DFT results

Crystal, Symmetry, Case, Method, Remark, Smallest-magnitude principal value of the ¹³C hyperfine tensor [MHz], ¹³C hyperfine tensor eigenvalue with the second-largest absolute value [MHz], A(¹³C) principal value (largest in magnitude) [MHz], Core-polarization contribution to the ¹³C isotropic hyperfine coupling constant [MHz]
4H-silicon carbide, -, "titanium at an interstitial site (Tiᵢ), 4H polytype, charge 0, spin 1, about Cs symmetry, nucleus: C with 4 Si at 1.80 to 1.97 Å and 1 Ti at 2.14 Å, 2.14 Å from the atom with the most spin, mean of 2 alike", HSE, the ground state is unsure, -2.36, -2.85, 4.35, -3.06
β-silicon nitride, P6₃/m, "carbon-vacancy pair (CSi–VN), charge 0, spin 1/2, on the N site with 3 Si at a mean 1.73 Å, about Cs symmetry, nucleus: C with 3 N at 1.45 to 1.46 Å, part of the defect and with the most spin", HSE, -, 181, 182, 392, -80.4
α-quartz silica, -, "carbon-carbon pair (CO–CSi), charge +1, spin 1/2, about C1 symmetry, nucleus: C with 2 O at 1.28 Å and 1 C at 1.45 Å, part of the defect, 1.45 Å from the atom with the most spin", HSE, -, 0.21, -23.4, -26.5, -9.02
Si2N2O, Cmc21, "C on N's site next to a vacancy of N, charge +3, spin 1/2, about C1 symmetry, nucleus: C with 3 Si at 1.75 to 1.85 Å, part of the defect and with the most spin", HSE, -, 5.13, 6.27, 212, -78.9
carbon, Fd3̄m, "nitrogen-hydrogen pair (N_C–Hᵢ), charge +1, spin 1/2, about C3v symmetry, nucleus: C with 4 C at 1.51 to 1.55 Å, 4.3 Å from the atom with the most spin, mean of 3 alike", HSE, -, 4.39, 4.51, 6.97, -0.32
magnesium oxide, -, "carbon on the oxygen site (CO), charge 0, spin 1, about D3d symmetry, nucleus: C with 6 Mg at 2.18 Å, part of the defect and with the most spin", HSE, -, 42.8, 42.8, -58.2, -76.0
silicon, -, "antimony-carbon pair (Sb_Si–Cᵢ), charge +2, spin 1/2, about Cs symmetry, nucleus: C with 3 Si at 1.77 to 1.85 Å, part of the defect and with the most spin", HSE, -, 6.66, 6.98, 153, -58.1
hexagonal lanthana, P3̄m1, "carbon on the lanthanum site (CLa), charge +3, spin 1, about C1 symmetry, nucleus: C with 3 O at 1.28 to 1.31 Å and 2 La at 3.10 to 3.21 Å, part of the defect, 3.82 Å from the atom with the most spin", HSE, "a lower, rearranged state exists; not fully relaxed", -1.06, -1.81, -2.31, 0.17